Computed values

[rev-vdW-DF2//r2SCAN+rVV10] H-covered silicon (001) surface with 2×1 periodicity, apart from the reaction site, containing one subsurface Sn atom just under the reaction site, reaction SiHCl3(g) → SiHCl2* + Cl* (dissociative adsorption) at the two atoms of one dimer (bare Si and bare Si), 2.36 nm² cell (remark: not checked against measurements): adsorption energy before reaction (negative if bound) = -0.39 eV, reaction energy (from the separated reactants to the product) = -2.25 eV
[ωB97M-V/SMD//B3LYP-D4] first transition state in the aqueous cleavage of the Si-O bond of Si(CH3)(OH)2-OSiH3 (a cluster model of a low-k organosilicate) by HF, 3 further explicit waters, etchant at 1 mol/L, associative path; at this point: Si-F forms and H transfer: Si-O Wiberg bond order (bond to the leaving group) = 0.62, intrinsic atomic orbital charge on the central Si = 1.81 e, intrinsic atomic orbital charge on the leaving O = -1.04 e, Si-F Wiberg bond order (forming bond) = 0.23
[harmonic transition-state theory on r2SCAN+rVV10//rev-vdW-DF2] the reaction C2H5* → CH3* + CH2* on Si-terminated tetragonal MoSi2(112) (remark: the same calculation in rev-vdW-DF2 missed its lab check on barriers): log10 of the forward rate constant in s⁻¹ (200 °C) = -14.2, log10 of the forward rate constant in s⁻¹ (300 °C) = -9.5, log10 of the forward rate constant in s⁻¹ (400 °C) = -6.2, log10 of the backward rate constant in s⁻¹ (300 °C, per site at unit coverages) = -10.9
[r2SCAN-D4//ωB97X-D3(BJ)] the gas-phase dissociative ionization e⁻ + Ru(C6H6)(C4H6) → Ru(C4H6)⁺ + C6H6 + 2 e⁻, ligand: butadiene (remark: not checked against measurements): thermochemical threshold energy at 0 K = 9.40 eV